First-principles data

Compound	Symmetry	System	Theory	Remark	Result
hydroxylated (-111) face of monoclinic-phase HfO2 with singly coordinated OH at 2.3 nm⁻² and bridging OH at 2.3 nm⁻²	-	band of the O-H stretch of OH bonded to two Hf (one mode per cell) at the reacting site after the step O-MoF5* + H2O → O-MoF4(OH)* + HF (earlier: MoF6 binds at O-H and loses F as HF), lateral cell size 1.3 nm²	rev-vdW-DF2	such values missed their lab check in r2SCAN+rVV10; other bonds also changed, which the equation doesn't show; the product may have lower forms	vibrational frequency in the harmonic approximation 3704 1/cm
α-quartz silica	P3_221	C(Si)–V(O) pair, μ_tot(q = 0) = 0 μB, μ_tot(q = -1) = 1 μB, q = -1 in a metastable atomic configuration	r²SCAN	-	generalised configuration coordinate offset ΔQ between the 0 and -1 charge states 8.53 amu^½ Å; largest atom displacement on changing charge state, 0/-1 0.97 Å
bare Al(111)	-	N atom (in NH2; bonded to 2 H, and to 2 Al of the surface; one of 2 alike) of the adsorbed product of the step N2H4 → NH2* + NH2* (N2H4 dissociates at its N-N bond), coverage 0.91 per nm²	r2SCAN ΔSCF on r2SCAN+rVV10 geometries	its lab check passed, but had no case like this; the product may have lower forms	N 1s BE (vs. EF, one-point calibration to experiment) 398.87 eV
Ir(cyclo[CCH2CH2CHCHCH2CH2CH])(cyclopentadienyl) adsorbed on Ir(100)	-	-	RPBE//rev-vdW-DF2	the same calculation in rev-vdW-DF2 missed its lab check; an adsorbate's ring lies on the surface, and has nearly left its metal	E_form (ref. Ir(s), CH4(g), H2(g)) 14.66 eV